La2O2Te in I4/mmm | r2SCAN+rVV10 | bulk modulus B: 75 GPa
SrGe2O5 in Cmce | DFT (r2SCAN) | κ_L along the highest-κ direction at 300 K (r2SCAN, BTE): 4.74 W/(m·K)
Cs2Se4Si in C2/m, (11-1) face | DFT (r2SCAN) | surface formation energy: 0.12 J/m²
HgInPSe in R3m | hybrid DFT (HSE06) | calculated band gap E_g: 0.64 eV
Ge3SiO8 in P3221, (20-21) surface | DFT (r2SCAN) | surface formation energy: 1.26 J/m²
AlCsS2 in C2/c | r2SCAN+rVV10 | enthalpy of formation: -1.56 eV atom⁻¹
GaIn3Sb4 in P-43m | r2SCAN+rVV10 | crystallographic density D_x: 5.66 g/cc | energy relative to competing phases: 12 meV atom⁻¹ | crystal binding energy relative to isolated atoms: 2.96 eV atom⁻¹
Rb2SrSnTe4 in I-42m | hybrid DFT (HSE06) | calculated band gap E_g: 1.94 eV
pyrite-type CuS2 | PBEsol with the coupling to phonons | electronic specific heat coefficient γ: 5.19 mJ/(mol K²)
Ga2PdY in Cmcm | DFT (r2SCAN) | V/N: 18.3 Å³/atom
La2CoO4 in P42/ncm | hybrid DFT (HSE06) | calculated direct gap E_g^dir: 2.93 eV | calculated electronic band gap E_g with SOC included: 2.89 eV
AlB2InO6 in R-3 | a learned potential, Reuss's bound at 300 K, on a structure that the potential relaxed and DFT didn't | MLFF Reuss bound on the bulk modulus at T = 300 K: 195.4 GPa
Ga4Te in I4/m, (101) face | DFT (PBEsol) | surface formation energy: 0.22 J/m²
AlMgO4Sc in Imma | hybrid DFT (HSE06) | net spin moment: 0.00 μ_B/atom
YMgCo2Ni2 in Imm2, (100) surface | DFT (r2SCAN) | work function φ: 3.66 eV
Mo2Se3Te in P3m1 | AMSET without the carriers' screening of phonons (r2SCAN's bands fitted to HSE06's, with spin-orbit coupling) | AMSET electron drift mobility at T = 300 K: 308 cm²/Vs | (S²σ)_max (n-type, T = 300 K, AMSET): 32.5 μW/(cm K²) | Seebeck coefficient calculated with AMSET at 300 K and an electron concentration of 10¹⁹ cm⁻³: -332 μV/K | peak n-type ZT at 300 K with an assumed lattice thermal conductivity: 0.57 | second-best-axis μ_n at 300 K computed with AMSET: 458 cm²/Vs | intrinsic electron–polar-phonon scattering rate at 300 K: 3.9 per ps
AgGd2KS4 in Cmcm | DFT (r2SCAN) | site magnetic moment (max.): 6.96 μB | saturation magnetization: 0.00 T | lowest energy among non-FM spin configurations, referenced to FM: -3 meV per magnetic atom
Cu2S2SiTe2Zn in P1, temperature: 300 | r2SCAN+rVV10 | κ_L along the highest-κ direction at 300 K (r2SCAN, BTE): 6.53 W/(m·K) | direction-averaged phonon thermal conductivity of the isotopically pure crystal at 300 K from the Boltzmann transport equation with r2SCAN: 6.23 W/(m·K) | τ_4ph⁻¹/τ_tot⁻¹ for heat-carrying modes (r2SCAN-BTE, T = 300 K): 11.1 % | phonon mean-free-path at a normalised accumulated thermal conductivity of 0.5 at 300 K (Peierls–Boltzmann equation, r²SCAN): 137.2 nm | BTE-calculated LTC along the a axis at 300 K using r2SCAN: 6.46 W/(m·K) | lattice thermal conductivity along the b axis at 300 K (BTE, r2SCAN): 6.27 W/(m·K)
LaS6Sc3 in P2_1/m | hybrid DFT (HSE06) | calculated direct gap E_g^dir: 1.42 eV
InGa3O6 in P-1 | hybrid DFT (HSE06) | calculated band gap E_g: 3.83 eV [observed: (In0.25Ga0.75)2O3 (alloy): band gap = 4.55 eV (PLD film)]
NiMnSc2O6 in P21/c, transition: Curie | HSE06 fit to orders | HSE06 Weiss constant from a fit to ordered spin states: 14 K
GePd4Sb in Pnma, (013) face | DFT (r2SCAN) | surface formation energy: 1.01 J/m²
GaNSc3 in Pm-3m | phonons alone in r2SCAN, at 300 K | electron λ_mfp (300 K, r2SCAN, any SOC correction applied): 9.1 nm | intrinsic (phonon-limited) resistivity ρ at 300 K: 22.03 uOhm cm
GeO8Ti3 in P2/m | r2SCANh | enthalpy of formation: -2.97 eV atom⁻¹
AlCo4Mn3 in I4/mmm, (105) face | DFT (r2SCAN) | work function φ: 4.05 eV
monoclinic BiO3Sr | r2SCANh | calculated band gap E_g: 1.36 eV
Al3NZr3 in Fd-3m | DFT (r2SCAN) | enthalpy of formation: -0.94 eV atom⁻¹
1T-CrTe2 | r2SCAN+rVV10 | V/N: 26.0 Å³/atom
IrO4Sr in C2/c | DFT (r2SCAN) | lowest zone-center optical phonon frequency: 58 1/cm
hexagonal La2O3 in P-3m1 | an optimally tuned hybrid (PBE-based, with a spin-orbit correction) | min. direct gap minus E_g (optimally tuned hybrid DFT): 0.13 eV
BaSc2O2 in I4/mmm | r2SCAN+rVV10 | bulk modulus B: 40 GPa
Ge4LiLu4 in Pnma | DFT (r2SCAN) | shear modulus G: 52 GPa | Young's modulus: 129 GPa